Relaxed structures from a DFT study of N on O's site near the interface of SiO2 on the polar faces of Al0.25Ga0.75N

They can include metastable forms and reference structures, such as a clean host or a free molecule. Learned potentials proposed many of the starting structures, and made any amorphous part.

A periodic cell (Al20Ga59H6N76O72Si33, net moment 1 μB), relaxed in HSE06:
266
Lattice="11.4786 0 0 -0.4415 11.4701 0 0.8757 -0.6175 24.9292" pbc="T T T"
N 8.569 7.192 0.497
N 4.65 10.994 0.619
N 9.429 4.145 0.693
N 0.201 6.44 0.735
N 5.45 7.875 0.704
N 6.26 4.92 0.775
N 1.922 0.336 0.865
N 10.429 1.119 0.934
N 7.259 1.894 0.866
N 1.075 3.356 0.856
N 3.281 5.707 0.869
N 10.82 9.554 0.871
N 7.814 10.306 0.882
N 4.178 2.659 0.994
N 2.373 8.75 1.126
Ga 3.788 0.797 1.344
Ga 11.186 4.677 1.344
Ga 8.072 5.417 1.259
Ga 10.339 7.708 1.28
Ga 7.242 8.48 1.307
Ga 6.814 0.069 1.355
Ga 9.057 2.374 1.409
Ga 4.195 9.244 1.355
Al 1.084 10.041 1.415
Al 9.528 10.837 1.442
Al 0.653 1.61 1.463
Ga 5.955 3.173 1.495
Ga 2.823 3.924 1.477
Al 5.038 6.172 1.454
Ga 1.901 6.956 1.514
N 6.806 0.082 3.313
N 3.762 0.83 3.317
N 0.671 1.627 3.329
N 11.201 4.672 3.297
N 8.07 5.439 3.251
N 5.035 6.202 3.345
N 10.312 7.707 3.256
N 7.193 8.465 3.271
N 1.115 9.986 3.318
N 9.479 10.78 3.321
N 9.013 2.387 3.353
N 5.951 3.196 3.416
N 2.843 3.968 3.406
N 1.977 6.954 3.449
N 4.183 9.212 3.353
Ga 1.987 0.326 3.933
Ga 10.363 1.107 3.936
Ga 9.423 4.191 3.933
Al 6.359 4.959 3.947
Ga 8.543 7.211 3.916
Al 5.476 7.967 3.937
Al 2.424 8.743 3.941
Ga 10.799 9.489 3.918
Ga 7.69 10.262 3.919
Ga 7.248 1.861 3.975
Ga 4.168 2.631 3.966
Ga 1.058 3.418 3.97
Al 3.3 5.71 3.992
Ga 0.163 6.448 3.962
Ga 4.621 11.011 3.97
N 6.362 4.955 5.84
N 5.457 8.003 5.835
N 1.968 0.338 5.868
N 10.35 1.101 5.874
N 7.224 1.827 5.914
N 4.149 2.634 5.908
N 1.019 3.431 5.9
N 9.47 4.2 5.883
N 3.273 5.729 5.879
N 0.196 6.431 5.916
N 8.551 7.232 5.87
N 2.434 8.728 5.868
N 10.794 9.499 5.856
N 7.652 10.297 5.884
N 4.632 11.003 5.927
Al 6.8 0.077 6.502
Ga 3.731 0.831 6.509
Ga 0.64 1.613 6.499
Ga 9.012 2.385 6.467
Ga 5.93 3.172 6.506
Ga 2.808 3.934 6.484
Al 11.205 4.675 6.488
Ga 8.112 5.449 6.536
Ga 5.051 6.226 6.54
Al 1.955 6.964 6.45
Ga 10.322 7.732 6.499
Ga 7.212 8.497 6.524
Al 4.178 9.241 6.476
Ga 1.082 10.022 6.48
Ga 9.455 10.774 6.468
N 6.79 0.099 8.396
N 0.669 1.57 8.439
N 9.003 2.376 8.386
N 2.829 3.903 8.415
N 11.204 4.65 8.367
N 1.952 6.945 8.354
N 10.298 7.762 8.438
N 4.208 9.221 8.386
N 1.087 10.086 8.441
N 9.463 10.761 8.403
N 3.695 0.875 8.46
N 5.89 3.219 8.459
N 8.061 5.433 8.488
N 5.089 6.234 8.524
N 7.164 8.473 8.485
Ga 2.406 8.752 8.915
Ga 10.33 1.094 8.99
Ga 7.234 1.902 9.029
Al 4.139 2.668 8.952
Ga 9.437 4.153 9.04
Ga 3.303 5.67 9.044
Ga 0.137 6.449 8.955
Ga 7.686 10.274 9.014
Ga 4.588 11.031 9.03
Al 1.974 0.359 9.062
Ga 1.053 3.379 9.064
Ga 8.538 7.228 9.124
Ga 10.801 9.53 9.095
Al 6.345 4.943 9.156
Al 5.449 7.998 9.165
N 4.101 2.722 10.784
N 2.38 8.678 10.841
N 10.316 1.112 10.892
N 9.449 4.1 10.949
N 0.173 6.479 10.878
N 7.716 10.286 10.928
N 2.002 0.379 11.01
N 7.274 1.911 10.973
N 1.006 3.304 11.008
N 3.224 5.716 11.025
N 4.546 11.017 11.017
N 6.327 4.932 11.117
N 8.556 7.233 11.059
N 10.848 9.573 11.091
Al 1.896 6.947 11.158
N 5.364 8.073 11.151
Ga 6.81 0.109 11.507
Ga 3.809 0.99 11.472
Ga 11.212 4.67 11.546
Al 0.563 1.532 11.572
Al 9.037 2.363 11.561
Ga 5.84 3.081 11.573
Al 3.958 9.324 11.641
Ga 1.199 10.034 11.579
Ga 9.454 10.825 11.551
Ga 2.767 3.889 11.66
Ga 8.174 5.402 11.677
Ga 7.239 8.533 11.681
Ga 4.983 6.218 11.818
Ga 10.353 7.731 11.752
O 5.11 2.027 13.025
O 2.659 9.704 13.079
O 11.72 0.949 13.189
H 2.824 3.799 13.183
O 6.936 -0.089 13.273
O 9.318 2.135 13.252
O 11.368 5.17 13.277
H 10.558 7.853 13.27
O 8.681 5.261 13.397
O 7.558 8.907 13.443
O 4.944 6.117 13.652
O 9.086 11.046 13.729
Si 10.303 1.086 13.961
Si 7.509 10.4 14.014
Si 10.067 5.26 14.206
Si 5.215 2.328 14.623
O 3.255 7.742 14.748
Si 2.952 9.312 14.674
O 6.362 3.485 14.79
O 4.312 10.136 14.882
Si 4.118 6.387 15.006
O 3.727 2.724 15.119
O 10.158 4.022 15.234
O 10.053 6.573 15.192
O 2.987 5.24 15.258
O 5.67 1.075 15.508
O 10.628 1.475 15.493
O 6.893 10.456 15.517
O 1.154 3.244 15.683
O 1.748 9.615 15.712
Si 2.689 3.748 15.811
Si 5.368 10.971 15.773
O 7.714 5.607 15.917
Si 11.068 2.968 16.01
Si 7.104 4.093 16.1
Si 8.896 6.691 16.295
O 5.019 6.564 16.383
O 8.533 8.275 16.508
O 10.743 9.752 16.53
O 8.134 3.032 16.752
Si 0.783 9.419 17.017
O 5.92 4.261 17.197
Si 9.339 9.443 17.303
O 4.889 10.684 17.27
O 3.002 3.745 17.377
O 10.629 3.082 17.576
O 0.794 7.903 17.649
O 8.461 10.774 17.613
Si 5.549 5.747 17.714
O 9.414 6.219 17.755
Si 9.077 2.988 18.081
O 1.261 10.502 18.145
O 6.871 6.267 18.552
Si 3.039 4.617 18.713
Si 5.311 -0.261 18.783
O 1.721 5.56 18.776
O 4.33 5.602 18.761
O 9.796 8.966 18.785
O 8.919 1.609 18.883
Si 8.401 5.792 18.942
Si 8.39 0.097 18.95
O 4.399 1.07 18.96
Si 1.243 7.09 19.002
O 6.811 0.143 19.147
O 8.582 4.182 19.073
O 2.545 7.926 19.452
O 4.358 9.93 19.63
Si 1.542 -0.386 19.664
O 3.185 3.472 19.84
O 2.009 1.144 19.861
Si 3.452 1.885 20.008
Si 9.848 9.871 20.135
O 11.049 10.941 20.115
O 11.563 6.968 20.155
O 8.52 10.767 20.24
O 8.908 6.498 20.299
Si 3.164 9.117 20.33
O 1.99 10.177 20.664
Si 10.201 7.163 21.016
O 10.013 8.752 21.264
O 4.188 1.806 21.434
O 3.648 8.42 21.684
O 5.926 -0.043 22.235
O 10.175 6.525 22.543
Si 5.168 1.313 22.605
O 1.562 7.328 23.099
Si 2.968 8.121 23.112
O 6.148 8.507 23.098
O 6.05 2.517 23.26
O 11.495 4.322 23.312
O 1.633 0.443 23.375
O 10.372 1.913 23.38
O 8.806 4.02 23.371
O 2.789 4.695 23.431
O 7.534 6.283 23.439
O 5.526 5.305 23.461
Ga 6.008 10.265 23.513
O 8.768 8.373 23.566
O 7.731 10.88 23.638
Ga 7.013 4.079 23.733
Ga 1.195 5.626 23.682
Si 9.047 6.816 23.682
O 2.72 9.641 23.72
O 10.342 10.342 23.668
O 4.144 0.739 23.785
Si 10.25 3.45 23.802
Si 6.027 7.092 23.832
Ga 11.392 0.546 23.884
Si 2.893 -0.254 24.03
N 4.123 7.156 23.954
Si 8.876 9.871 24.05
Si 4.013 5.446 24.081
H 8.128 1.246 24.773
H 2.018 2.769 24.764
H 11.671 9.007 24.778
H 5.117 2.113 24.909

A periodic cell (Al20Ga59H6N76O72Si33, charge -1), relaxed in HSE06:
266
Lattice="11.4786 0 0 -0.4415 11.4701 0 0.8757 -0.6175 24.9292" pbc="T T T"
N 8.521 7.172 0.484
N 9.45 4.131 0.688
N 0.209 6.421 0.747
N 5.454 7.924 0.736
N 4.66 11.03 0.668
N 6.273 4.881 0.783
N 3.325 5.679 0.81
N 1.937 0.274 0.856
N 10.448 1.097 0.92
N 7.275 1.888 0.896
N 1.092 3.33 0.854
N 10.822 9.533 0.881
N 7.809 10.307 0.892
N 4.18 2.634 1.005
Ga 8.072 5.39 1.248
N 2.373 8.75 1.217
Ga 11.208 4.66 1.344
Ga 10.338 7.685 1.259
Ga 7.243 8.488 1.333
Ga 6.822 0.071 1.397
Ga 3.773 0.785 1.376
Al 0.68 1.573 1.443
Ga 9.08 2.36 1.398
Al 5.049 6.166 1.419
Ga 1.959 6.968 1.439
Ga 4.142 9.263 1.381
Al 9.535 10.819 1.436
Ga 5.953 3.151 1.522
Ga 2.844 3.929 1.46
Al 1.107 9.978 1.471
N 10.309 7.696 3.248
N 6.811 0.082 3.346
N 3.753 0.822 3.345
N 0.674 1.621 3.318
N 11.202 4.657 3.297
N 8.075 5.426 3.251
N 5.043 6.199 3.328
N 7.206 8.459 3.291
N 9.467 10.776 3.321
N 9.021 2.378 3.35
N 5.95 3.184 3.439
N 2.852 3.954 3.401
N 1.982 6.907 3.427
N 4.217 9.225 3.385
N 1.067 10.015 3.373
Al 2.416 8.73 3.799
Ga 10.37 1.099 3.926
Ga 9.428 4.182 3.925
Al 6.359 4.956 3.935
Ga 0.18 6.439 3.932
Ga 8.551 7.196 3.911
Al 5.48 7.962 3.933
Ga 10.781 9.482 3.924
Ga 7.691 10.256 3.93
Ga 1.974 0.323 3.951
Ga 7.258 1.858 3.982
Ga 4.163 2.623 3.972
Ga 1.065 3.41 3.953
Al 3.303 5.701 3.973
Ga 4.622 11.009 3.986
N 6.363 4.949 5.836
N 5.461 7.992 5.837
N 2.431 8.719 5.824
N 1.965 0.339 5.886
N 10.35 1.094 5.872
N 7.227 1.823 5.923
N 4.148 2.629 5.918
N 1.019 3.424 5.893
N 9.47 4.192 5.881
N 3.279 5.719 5.871
N 0.194 6.424 5.903
N 8.55 7.222 5.871
N 10.78 9.489 5.865
N 7.65 10.291 5.897
N 4.631 11.004 5.945
Al 1.957 6.967 6.41
Al 4.163 9.229 6.442
Ga 1.088 10.002 6.443
Al 6.798 0.072 6.502
Ga 3.728 0.827 6.509
Ga 0.637 1.61 6.495
Ga 9.015 2.379 6.462
Ga 5.93 3.169 6.497
Ga 2.805 3.931 6.472
Al 11.207 4.671 6.472
Ga 8.112 5.441 6.526
Ga 5.051 6.219 6.527
Ga 10.322 7.72 6.487
Ga 7.21 8.487 6.518
Ga 9.454 10.768 6.468
N 1.949 6.941 8.335
N 6.787 0.095 8.399
N 0.662 1.567 8.439
N 9.001 2.372 8.385
N 2.822 3.899 8.408
N 11.2 4.644 8.358
N 10.293 7.754 8.433
N 4.203 9.213 8.37
N 1.083 10.077 8.425
N 9.459 10.758 8.406
N 3.69 0.87 8.465
N 5.887 3.215 8.456
N 8.057 5.426 8.484
N 5.087 6.227 8.519
N 7.161 8.466 8.484
Al 4.134 2.665 8.939
Ga 0.137 6.444 8.935
Ga 2.402 8.747 8.893
Al 1.964 0.349 9.043
Ga 10.326 1.091 8.984
Ga 7.23 1.899 9.02
Ga 9.434 4.15 9.029
Ga 3.297 5.667 9.023
Ga 7.681 10.267 9.006
Ga 4.582 11.019 9.011
Ga 1.049 3.375 9.053
Al 6.34 4.939 9.146
Ga 8.535 7.222 9.114
Al 5.443 7.992 9.149
Ga 10.801 9.522 9.075
N 4.092 2.719 10.774
N 2.376 8.675 10.83
N 10.309 1.109 10.889
N 9.444 4.096 10.943
N 0.169 6.474 10.865
N 7.708 10.281 10.923
N 1.988 0.371 10.997
N 7.267 1.908 10.967
N 1 3.3 11.002
N 3.218 5.712 11.011
N 4.539 11.01 11.009
N 6.321 4.929 11.11
Al 1.893 6.943 11.134
N 8.55 7.229 11.053
N 5.357 8.07 11.145
N 10.842 9.567 11.08
Ga 3.793 0.981 11.435
Ga 6.802 0.106 11.495
Ga 11.208 4.668 11.534
Ga 9.449 10.819 11.528
Al 0.556 1.529 11.563
Al 9.029 2.36 11.552
Ga 5.832 3.078 11.561
Ga 2.761 3.887 11.647
Al 3.951 9.319 11.628
Ga 1.191 10.027 11.566
Ga 8.167 5.398 11.664
Ga 10.35 7.726 11.736
Ga 7.233 8.529 11.673
Ga 4.973 6.215 11.802
O 5.103 2.039 13.015
O 2.633 9.709 13.076
O 11.713 0.958 13.186
O 9.305 2.133 13.246
H 2.818 3.803 13.171
O 6.93 -0.091 13.262
O 11.357 5.168 13.268
H 10.556 7.846 13.255
O 8.668 5.26 13.389
O 7.551 8.905 13.438
O 4.921 6.112 13.639
O 9.08 11.044 13.729
Si 10.292 1.085 13.951
Si 7.504 10.4 14.005
Si 10.055 5.262 14.194
Si 5.203 2.343 14.608
O 3.235 7.744 14.725
Si 2.939 9.318 14.669
O 6.345 3.505 14.77
O 4.306 10.138 14.861
Si 4.091 6.388 14.989
O 3.717 2.733 15.118
O 10.145 4.027 15.225
O 2.96 5.242 15.25
O 10.042 6.575 15.18
O 5.669 1.087 15.482
O 10.609 1.476 15.486
O 6.885 10.46 15.507
O 1.136 3.24 15.673
O 1.764 9.613 15.744
Si 5.36 10.982 15.749
Si 2.669 3.749 15.807
O 7.691 5.631 15.896
Si 11.049 2.969 16.001
Si 7.082 4.117 16.08
Si 8.884 6.704 16.281
O 4.986 6.574 16.366
O 8.548 8.293 16.502
O 10.764 9.767 16.544
O 8.113 3.055 16.729
Si 0.796 9.414 17.05
O 5.893 4.273 17.172
O 4.874 10.712 17.243
Si 9.356 9.456 17.305
O 2.967 3.747 17.374
O 10.603 3.087 17.566
O 8.473 10.784 17.602
Si 5.508 5.753 17.698
O 9.384 6.218 17.741
O 0.771 7.889 17.664
Si 9.047 3.002 18.064
O 1.277 10.485 18.189
O 6.832 6.279 18.52
Si 3.009 4.605 18.721
O 4.292 5.602 18.742
Si 5.306 -0.285 18.773
O 1.681 5.536 18.802
O 9.806 8.986 18.79
Si 8.389 0.098 18.94
O 8.877 1.623 18.86
Si 8.356 5.801 18.921
O 4.416 1.054 18.986
Si 1.199 7.07 19.027
O 6.812 0.091 19.14
O 8.546 4.192 19.055
O 2.5 7.9 19.47
O 4.339 9.876 19.553
Si 1.583 -0.414 19.723
O 3.183 3.454 19.835
O 2.057 1.113 19.939
Si 3.493 1.88 20.051
O 11.502 6.949 20.165
Si 9.859 9.879 20.15
O 8.549 10.802 20.233
O 11.086 10.917 20.165
O 8.84 6.525 20.268
Si 3.188 9.069 20.331
O 2.033 10.139 20.704
Si 10.13 7.156 21.019
O 9.969 8.746 21.271
O 4.287 1.865 21.451
O 3.75 8.341 21.622
O 5.804 -0.211 22.141
O 10.036 6.504 22.525
Si 5.205 1.197 22.593
O 1.749 7.275 23.142
Si 3.191 8.001 23.099
O 6.146 8.681 23.177
O 1.652 0.203 23.342
O 6.338 2.084 23.334
O 11.46 4.404 23.297
O 5.424 4.508 23.283
O 10.492 1.93 23.36
O 8.804 3.999 23.396
O 7.361 6.296 23.439
O 2.769 4.59 23.468
O 8.694 8.359 23.587
Ga 5.986 10.4 23.6
O 8.182 -0.531 23.657
Ga 1.267 5.598 23.718
Si 8.924 6.784 23.682
N 4.401 6.877 23.677
O 2.983 9.556 23.692
O 10.308 10.313 23.657
O 4.134 0.71 23.768
Si 10.28 3.457 23.797
Ga 7.011 3.799 23.75
Ga 11.43 0.495 23.869
Si 4.161 5.195 23.94
Si 6.07 7.285 23.885
Si 2.96 -0.386 24.019
Si 8.839 9.869 24.056
H 8.103 1.221 24.804
H 2.05 2.777 24.764
H 11.702 8.993 24.789
H 5.132 2.038 24.919

A periodic cell (Al20Ga59H6N76O72Si33, charge +3), relaxed in HSE06:
266
Lattice="11.4786 0 0 -0.4415 11.4701 0 0.8757 -0.6175 24.9292" pbc="T T T"
N 8.595 7.174 0.475
N 2.16 8.563 0.612
N 4.655 11.052 0.581
N 9.425 4.131 0.668
N 6.256 4.944 0.69
N 0.17 6.439 0.687
N 5.517 7.906 0.656
N 1.933 0.396 0.81
N 7.261 1.916 0.816
N 1.071 3.387 0.82
N 3.26 5.795 0.795
N 10.822 9.55 0.839
N 7.837 10.293 0.843
N 10.414 1.102 0.899
N 4.184 2.702 0.941
Ga 6.873 0.11 1.347
Ga 3.782 0.853 1.346
Ga 11.163 4.669 1.336
Ga 8.088 5.403 1.27
Ga 10.345 7.709 1.305
Ga 7.351 8.478 1.342
Al 1.05 10.122 1.344
Al 0.626 1.643 1.445
Ga 9.062 2.368 1.409
Ga 2.815 3.936 1.44
Al 5.047 6.188 1.418
Ga 4.514 9.368 1.411
Ga 5.956 3.19 1.472
Al 9.533 10.843 1.453
Ga 1.81 6.82 1.612
N 8.072 5.443 3.227
N 10.317 7.711 3.245
N 1.159 9.97 3.204
N 6.816 0.08 3.279
N 3.768 0.848 3.283
N 0.672 1.632 3.297
N 9.018 2.388 3.332
N 11.206 4.684 3.272
N 5.038 6.207 3.29
N 7.2 8.468 3.26
N 4.171 9.205 3.26
N 9.491 10.778 3.308
N 5.957 3.208 3.373
N 2.845 3.995 3.352
N 1.978 6.973 3.446
Ga 1.991 0.335 3.917
Ga 9.428 4.187 3.944
Al 6.366 4.961 3.949
Ga 8.552 7.207 3.941
Al 5.49 7.95 3.942
Ga 10.819 9.495 3.914
Ga 7.706 10.272 3.946
Ga 10.37 1.112 3.95
Ga 7.254 1.874 3.98
Ga 4.172 2.657 3.964
Ga 1.063 3.423 3.968
Al 3.317 5.709 4.004
Ga 0.139 6.443 4.005
Al 2.419 8.758 3.957
Ga 4.627 11.053 3.976
N 1.974 0.335 5.832
N 6.365 4.963 5.822
N 5.455 8.012 5.809
N 2.446 8.738 5.839
N 10.816 9.503 5.831
N 10.358 1.104 5.864
N 7.225 1.831 5.894
N 4.152 2.643 5.881
N 1.028 3.436 5.88
N 9.476 4.204 5.87
N 3.28 5.736 5.862
N 0.203 6.435 5.915
N 8.559 7.237 5.864
N 7.66 10.301 5.876
N 4.637 11.003 5.896
Al 6.808 0.083 6.514
Ga 3.731 0.84 6.514
Ga 0.649 1.615 6.51
Ga 9.017 2.386 6.482
Ga 5.934 3.179 6.519
Ga 2.811 3.939 6.502
Al 11.212 4.673 6.506
Al 1.965 6.969 6.468
Ga 10.331 7.744 6.522
Ga 7.216 8.502 6.541
Al 4.184 9.247 6.496
Ga 1.091 10.033 6.505
Ga 9.47 10.777 6.483
Ga 8.117 5.45 6.553
Ga 5.057 6.229 6.561
N 1.96 6.952 8.344
N 6.793 0.101 8.39
N 3.702 0.88 8.442
N 0.681 1.57 8.432
N 9.009 2.376 8.384
N 2.836 3.908 8.413
N 11.212 4.652 8.368
N 10.309 7.768 8.44
N 4.213 9.226 8.382
N 1.099 10.091 8.441
N 9.474 10.76 8.398
N 5.896 3.221 8.451
N 8.066 5.433 8.484
N 5.094 6.238 8.519
N 7.169 8.474 8.478
Ga 2.413 8.751 8.943
Ga 10.34 1.093 9.006
Ga 7.241 1.902 9.046
Al 4.145 2.67 8.967
Ga 0.149 6.452 8.98
Ga 7.695 10.278 9.03
Al 1.988 0.364 9.088
Ga 1.059 3.379 9.083
Ga 9.444 4.153 9.056
Ga 3.304 5.677 9.066
Ga 8.547 7.229 9.14
Ga 10.811 9.535 9.125
Ga 4.591 11.037 9.053
Al 6.35 4.945 9.171
Al 5.455 8.002 9.182
N 4.108 2.725 10.788
N 10.325 1.109 10.896
N 0.182 6.479 10.892
N 2.386 8.676 10.855
N 7.727 10.285 10.932
N 2.022 0.384 11.024
N 7.279 1.909 10.98
N 1.012 3.303 11.014
N 9.454 4.099 10.954
N 3.227 5.719 11.03
N 4.551 11.019 11.02
N 6.332 4.93 11.12
N 8.564 7.23 11.062
N 5.37 8.073 11.149
N 10.859 9.576 11.104
Al 1.9 6.949 11.21
Ga 6.818 0.104 11.521
Ga 3.834 1.003 11.533
Al 0.572 1.529 11.59
Al 9.045 2.361 11.573
Ga 5.844 3.078 11.585
Ga 11.216 4.667 11.565
Ga 1.211 10.042 11.611
Ga 9.462 10.826 11.586
Ga 2.774 3.889 11.668
Ga 8.178 5.4 11.691
Ga 7.245 8.53 11.689
Al 3.967 9.326 11.655
Ga 4.989 6.218 11.832
Ga 10.357 7.732 11.772
O 5.09 1.972 13.015
O 2.663 9.701 13.087
O 11.721 0.925 13.194
H 2.835 3.798 13.188
O 6.928 -0.113 13.282
O 9.325 2.122 13.258
O 11.364 5.164 13.293
H 10.56 7.852 13.29
O 8.674 5.244 13.407
O 7.567 8.889 13.446
O 4.942 6.118 13.657
O 9.086 11.03 13.712
Si 10.305 1.07 13.968
Si 7.51 10.38 14.018
Si 10.059 5.24 14.221
Si 5.193 2.275 14.625
Si 2.94 9.285 14.681
O 6.343 3.43 14.789
O 3.215 7.709 14.754
O 4.316 10.075 14.905
Si 4.102 6.366 15.009
O 3.701 2.677 15.092
O 10.141 3.997 15.243
O 2.983 5.205 15.244
O 10.036 6.551 15.21
O 5.637 1.025 15.521
O 10.618 1.446 15.503
O 6.903 10.434 15.523
O 1.137 3.221 15.676
O 1.723 9.611 15.702
Si 2.675 3.711 15.784
Si 5.371 10.924 15.779
O 7.698 5.559 15.933
Si 11.055 2.943 16.014
Si 7.086 4.044 16.101
Si 8.873 6.652 16.305
O 4.999 6.536 16.392
O 8.495 8.232 16.529
O 10.698 9.73 16.539
O 8.114 2.983 16.762
Si 0.747 9.407 16.989
O 5.903 4.221 17.199
Si 9.298 9.403 17.311
O 4.914 10.622 17.29
O 3.005 3.7 17.35
O 10.618 3.051 17.583
O 0.78 7.893 17.629
O 8.417 10.725 17.648
Si 5.532 5.707 17.713
O 9.394 6.19 17.774
Si 9.067 2.947 18.081
O 1.221 10.474 18.143
O 6.848 6.219 18.581
Si 3.013 4.587 18.669
O 1.69 5.529 18.726
Si 5.303 -0.278 18.776
O 4.308 5.558 18.763
O 9.771 8.925 18.8
O 4.349 1.026 18.924
O 8.919 1.572 18.903
Si 8.379 5.737 18.942
Si 1.243 7.059 18.944
Si 8.36 0.075 18.968
O 8.567 4.134 19.087
O 6.781 0.151 19.194
O 2.578 7.862 19.408
Si 1.494 -0.433 19.655
O 4.361 9.925 19.684
O 3.1 3.443 19.808
O 1.983 1.08 19.901
Si 3.402 1.868 19.943
O 11.591 6.977 20.147
Si 9.803 9.837 20.137
O 11.018 10.893 20.16
O 8.913 6.424 20.325
Si 3.145 9.077 20.264
O 8.479 10.732 20.268
O 1.936 10.084 20.647
Si 10.208 7.142 20.958
O 9.953 8.708 21.28
O 4.181 1.84 21.366
O 3.517 8.384 21.716
O 6.004 0.106 22.261
Si 5.158 1.429 22.535
O 10.252 6.513 22.542
Si 2.517 8.418 22.935
O 1.265 7.448 23.048
O 5.985 2.711 23.175
O 5.862 8.551 23.212
O 8.916 4.084 23.312
O 11.581 4.187 23.298
O 2.749 5.036 23.265
O 1.562 0.771 23.438
O 10.234 1.848 23.398
O 5.266 5.991 23.395
O 7.589 6.151 23.369
Ga 6.017 10.361 23.488
Ga 1.041 5.672 23.603
O 8.593 8.272 23.571
O 2.362 9.879 23.554
O 10.366 10.244 23.62
O 7.769 10.82 23.582
O 4.137 0.838 23.722
Ga 7.166 4.01 23.696
Si 9.12 6.738 23.661
Ga 11.31 0.503 23.849
Si 10.287 3.391 23.788
Si 6.349 7.177 23.801
Si 2.809 -0.022 23.987
Si 8.89 9.796 24.007
Si 3.878 5.697 24.104
N 3.294 7.549 24.385
H 8.173 1.259 24.724
H 1.96 2.754 24.725
H 11.62 9.008 24.749
H 5.106 2.154 24.859
